DFT results

We ran r2SCAN+rVV10 on the reaction O-H* + SiMe2(NMe2)2 → O-SiMe2(NMe2)* + HNMe2 (SiMe2(NMe2)2 = bis(dimethylamino)dimethylsilane) on a-SiO$_2$ with an OH site density of 4.1 sites/nm² (1.45 nm² surface unit cell) (remark: one patch of a glass that a learned potential made; the slab has a lower form) and found that its Bader charge on the reacting O atom in the transition state is -1.61 e, its Bader charge on the reacting H atom in the transition state is 0.45 e, its Bader charge on the reacting Si atom in the transition state is 3.04 e and its Bader charge on the reacting N atom in the transition state is -1.29 e.

We ran r2SCAN+rVV10 on the reaction [C4H10O3P]* + Ru(tmm)(CO)3 → [C4H10O3P]Ru(tmm)(CO)2* + CO (Ru(tmm)(CO)3 = tricarbonyl(trimethylenemethane)ruthenium) at a full inhibitor layer of butylphosphonic acid (bound by BuPO3H2 + OH* → PC4H10O3* + H2O; 5.4 per nm²), less one molecule per cell, on a-Al$_2$O$_3$ with an OH site density of 7.2 sites/nm² (1.11 nm² surface unit cell) (remark: one patch of a glass that a learned potential made; the reference layer relaxed to a lower form; the slab has a lower form) and found that its Bader charge on the reacting O atom in the transition state is -1.41 e, its Bader charge on the reacting Ru atom in the transition state is 0.84 e and its Bader charge on the reacting C atom in the transition state is 1.14 e.

When the reaction O-H* + Hf(MeCp)2Me(OMe) → O-Hf(MeCp)2(OMe)* + CH4 (Hf(MeCp)2Me(OMe) = methoxo(methyl)bis(methylcyclopentadienyl)hafnium) at a full inhibitor layer of aniline (bound by aniline + OH* → C6H6N* + H2O; 4.2 per nm²), less one molecule per cell, on a-HfO$_2$ with an OH site density of 6.7 sites/nm² (1.19 nm² surface unit cell) is calculated with r2SCAN+rVV10 (remark: a surface atom is drawn up, over an unknown barrier; an unconfirmed saddle; one patch of a glass that a learned potential made), the Bader charge on the reacting O atom in the transition state is -1.29 e, the Bader charge on the reacting H atom in the transition state is 0.51 e, the Bader charge on the reacting Hf atom in the transition state is 2.35 e and the Bader charge on the reacting C atom in the transition state is -0.48 e.

We ran r2SCAN+rVV10 on the reaction Mo(CO)6 → Mo(CO)5* + CO on β-Si$_3$N$_4$(0001) surface with OH and NH densities of 6.0 and 6.0 nm⁻², respectively (1.50 nm² surface unit cell) (remark: the slab has a lower form) and found that its Bader charge on the reacting O atom in the transition state is -1.48 e, its Bader charge on the reacting Mo atom in the transition state is 1.43 e and its Bader charge on the reacting C atom in the transition state is 1.09 e.

We ran r2SCAN+rVV10 on the reaction O-H* + Hf(NMe2)4 → O-Hf(NMe2)3* + HNMe2 (Hf(NMe2)4 = tetrakis(dimethylamido)hafnium) at a full inhibitor layer of ethanol (bound by EtOH + OH* → C2H5O* + H2O; 5.6 per nm²), less one molecule per cell, on Cu native-oxide surrogate, Cu$_2$O(100) with 5.6 bridging OH per square nanometer (1.43 nm² surface unit cell) and found that its Bader charge on the reacting O atom in the transition state is -1.19 e, its Bader charge on the reacting H atom in the transition state is 0.51 e, its Bader charge on the reacting Hf atom in the transition state is 2.40 e and its Bader charge on the reacting N atom in the transition state is -1.26 e.

We ran r2SCAN+rVV10 on the reaction O-H* + O-HfCl3* → (O)2HfCl2* + HCl (later ligand exchange; following O-H* + HfCl4 → O-HfCl3* + HCl; the grafted Hf is bonded to two O and one OH of the surface) on m-ZrO$_2$($\bar{1}$11) surface hydroxylated with 4.5 bridge-bonded OH per nm² (surface cell area 1.33 nm²) (remark: the saddle may be that of another motion) and found that its Bader charge on the reacting O atom in the transition state is -1.34 e, its Bader charge on the reacting H atom in the transition state is 0.36 e, its Bader charge on the reacting Hf atom in the transition state is 2.52 e and its Bader charge on the reacting Cl atom in the transition state is -0.33 e.

We ran r2SCAN+rVV10 on the reaction O-H* + Ru(EtCp)2 → O-Ru(EtCp)* + EtCpH (Ru(EtCp)2 = bis(ethylcyclopentadienyl)ruthenium) on TiN(111) ending in a complete oxygen layer at the would-be nitrogen sites, with every third O atom bonded to H (0.93 nm² surface unit cell) (remark: crowded by its periodic images; the saddle covers only part of the step) and found that its Bader charge on the reacting O atom in the transition state is -1.26 e, its Bader charge on the reacting H atom in the transition state is 0.07 e and its Bader charge on the reacting Ru atom in the transition state is 0.75 e.

When the reaction Mo(CO)5* + H2 → Mo(CO)5(H2) (which leaves the surface) on amorphous WO3 with 4.1 OH per nm² (a model of tungsten's native oxide), carrying the product of Mo(CO)6 → Mo(CO)5* + CO (1.46 nm² cell) is calculated with r2SCAN+rVV10 (remark: one patch of a glass that a learned potential made; the precursor's own reaction is doubtful), the Bader charge on the reacting O atom in the transition state is -0.92 e and the Bader charge on the reacting Mo atom in the transition state is 1.42 e.

We ran r2SCAN+rVV10 on the reaction Ru(tmm)(CO)3 → Ru(tmm)(CO)2* + CO (Ru(tmm)(CO)3 = tricarbonyl(trimethylenemethane)ruthenium) at a full inhibitor layer of butanethiol (bound by BuSH + OH* → C4H9S* + H2O; 2.7 per nm²) on amorphous TiO2 with 4.1 OH per nm² (1.46 nm² cell) (remark: one patch of a glass that a learned potential made) and found that its Bader charge on the reacting O atom in the transition state is -1.09 e, its Bader charge on the reacting Ru atom in the transition state is 0.87 e and its Bader charge on the reacting C atom in the transition state is 1.14 e.

When the reaction O-H* + Ru(EtCp)2 → O-Ru(EtCp)* + EtCpH (Ru(EtCp)2 = bis(ethylcyclopentadienyl)ruthenium) on fully OH-covered 4H-SiC(0001) with one OH on each top Si site (0.98 nm² surface unit cell) is calculated with r2SCAN+rVV10 (remark: crowded by its periodic images; on the hexagonally stacked one of this polytype's two terraces; the saddle covers only part of the step), the Bader charge on the reacting O atom in the transition state is -1.52 e, the Bader charge on the reacting H atom in the transition state is 0.11 e and the Bader charge on the reacting Ru atom in the transition state is 0.80 e.

When the reaction O-H* + MoO2Cl2 → O-MoO2Cl* + HCl (first ligand exchange) on amorphous InGaZnO$_4$ surface bearing 6.9 OH groups per nm² (surface cell area 1.16 nm²) is calculated with r2SCAN+rVV10 (remark: one patch of a glass that a learned potential made), the Bader charge on the reacting O atom in the transition state is -1.18 e, the Bader charge on the reacting H atom in the transition state is 0.49 e, the Bader charge on the reacting Mo atom in the transition state is 2.63 e and the Bader charge on the reacting Cl atom in the transition state is -0.56 e.